With r2SCAN ΔSCF on r2SCAN+rVV10 geometries, we obtain for a surface Hf atom (bonded to 5 O and 2 F, and to O of the adsorbate; 1.4 Å below the adsorbate-free surface's top heavy atom) beside reacted hexafluoroacetylacetone (enol) (split into C5HF6O2 (on Hf) and H (on O)) on fluorinated monoclinic HfO2(001), with 7.6 bridging F per nm² (coverage 0.95 per nm²) (remark: its lab check passed, but had no case like this; one of several forms of this termination; the surface is metastable, as it has a lower form; other products may be lower; less sure for a transition metal in a compound) a core-level Hf 4f7/2 binding-energy shift (relative to the substrate's own line) of 0.79 eV, an initial-state part of the Hf 4f7/2 shift (relative to the substrate's own line) of 0.58 eV and a final-state (screening) part of the Hf 4f7/2 shift (relative to the substrate's own line) of 0.21 eV.